PBEsol against the same structure relaxed again predicts that hafnia in Pbcn, #60 (compare: structure) has a relative energy ΔE_PBEsol referenced to the lower-energy structure reported for the trial of 41 meV/atom.